{"formula": "TaPd2Cu", "sg": "I4/mmm", "case": "(100) surface, 7.7 Å film", "xc": "mBEEF", "work function [eV]": 4.83}
{"formula": "MgTaIr2", "sg": "P4/mmm", "case": "(110) surface, 6.3 Å film", "xc": "PBEsol", "work function [eV]": 4.70}
{"formula": "Th₉Li₁₈As₁₆Se₂", "sg": "C2/m, No. 12", "case": "middle impurity pair", "xc": "PBEsol", "remark": "doubtful", "E(pair) − E(isolated defects) [eV]": 0.092}
{"formula": "SbSeCl", "sg": "P2₁/m, No. 11", "case": "neutral Se antisite on the Sb site, pure-element reservoirs, 24-atom supercell", "xc": "rVV10", "energy of formation [eV]": 1.77}
{"formula": "Sc₅Y₂N₇", "sg": "C2/m, No. 12", "xc": "r2SCAN", "volume [Å³ per atom]": 12.4}
{"formula": "RbCsTe₃", "sg": "Cmc2₁, No. 36", "xc": "LDA", "CBM effective mass [m₀]": 0.53}
{"formula": "Pd₆BaSi₄", "sg": "P-6m2, No. 187", "case": "As substituting for Si (8-fold site), 1 out of 12", "xc": "r2SCAN", "substitution energy E_sub [eV]": 0.29}
{"formula": "ordered BeSn₀.₅Si₀.₅As₂", "sg": "I-4, No. 82", "xc": "r2SCAN", "incompressibility [GPa]": 75}
{"formula": "AlGa₅P₅As", "sg": "P3m1, No. 156", "case": "neutral Ga-site vacancy (site 1 of 5), cell size N_atoms = 48", "xc": "HSE06", "remark": "doubtful: the moment doesn't fit the electron count, so bands are partly filled on this k-mesh", "calculated maximum gap around the Fermi energy [eV]": 0.928, "calculated energy gap between occupied and unoccupied states [eV]": 0.000, "total magnetic moment per cell [μ_B]": 2, "largest local magnetic moment (spin contribution) [μ_B]": 0.294}
{"formula": "Hf2Se3", "sg": "P-31c", "case": "neutral Hf interstitial, 40-atom cell", "xc": "vdW-DF-C09", "electronic DOS in a window of about ±0.4 eV centered on the Fermi energy [states/eV per atom]": 0.509}
{"formula": "(10-10) AlYSi surface", "sg": "P-62m, No. 189", "case": "film thickness 12.1 Å", "xc": "LDA", "work function [eV]": 3.29}
{"formula": "(100) Tl₃SeF surface", "sg": "P2₁/m, No. 11", "case": "film thickness 15.2 Å", "xc": "r2SCAN", "calculated minimum vertical band gap [eV]": 1.522}